r²SCAN predicts that the neutral V$_\text{Fr}$ defect in cubic AgF$_6$Fr$_2$K [Fm$\bar{3}$m] (cell size N$_{atoms}$ = 30) (remark: doubtful: the average over energy may be far from the value at the Fermi level itself, and can even change the other way) has an electronic density of states near the Fermi level (within about 0.4 eV) of 0.468 states/eV per atom.
HSE predicts that the neutral Pd$_\text{i}$ defect in rhombohedral BiPd$_2$Sr [R$\bar{3}$m] (32 atoms per supercell, pure elements as reference) (remark: doubtful: it includes the strain energy of another functional's geometry) has a defect formation enthalpy ΔH$_f$ of -0.18 eV.
r²SCAN gives the (010) surface of BeZnTe2 [Pna21] (8.2 Å film) an electron affinity of 3.02 eV.
r²SCAN gives a neutral C vacancy (next to 3 Ta and 3 Y) in Y2Ta2C3 [P-1] (35-atom cell) a mean radial shift ⟨Δr⟩ of the defect's first neighbours (negative if inward) of 0.069 angstrom and a max. displacement of host atoms of 0.146 angstrom.
PBE0 predicts that orthorhombic Cd$_2$STe$_3$Zn$_2$ [Cmm2] has a computed electronic band gap of 2.12 eV.
r²SCAN gives Fe substituting for W in 2H-WSe2 [P63/mmc] (1 in 8) a net μ$_{spin}$ per cell of 2 μB and a highest spin moment of any atom of 2.498 μB.
N12 gives hexagonal Al$_5$Ba$_3$SnSr$_2$ [P$\bar{6}$m2] an electronic density of states near the Fermi level (within about 0.4 eV) of 0.531 states/eV per atom.
HSE gives a (110)-oriented tetragonal Ag$_4$MgPd$_5$ surface [P4/mmm] (thickness t = 6.7 Å) (remark: doubtful: the cells may differ in a second way, such as a distortion that only some of them made, so their differences needn't come from the stated change) an electronic density of states near the Fermi level (within about 0.2 eV) of 0.174 states/eV per atom.
DFT-LDA gives a (100)-oriented monoclinic AlFe$_2$Pd$_8$ surface [C2/m] (thickness t = 19.8 Å) an electron work function of 4.55 eV.
r²SCAN gives NbAl [P4/nmm] an elastic constant C$_{33}$ of 262.7 GPa, an elastic constant C$_{44}$ of 59.38 GPa, a polycrystalline Poisson's ratio ν (Hill average) of 0.309, a v$_L$ (polycrystal) of 6.041 km s⁻¹, an isotropic aggregate V$_S$ of 3.176 km s⁻¹ and a θ$_D$^el of 408.9 K.
MACE-MPA-0 (machine-learned potential) gives the (110) surface of Zr6C3O2 [C2/m] (4.7 Å film) a γ$_{surf}$ of 2.07 J/m^2.
r²SCAN gives a neutral Cd vacancy (site 2 of 2) in CdZnS2 [Cm] (32-atom cell) (remark: doubtful: the moment doesn't fit the electron count, so bands are partly filled on this k-mesh) a net μ$_{spin}$ per cell of 1.749 μB and a highest spin moment of any atom of 0.246 μB.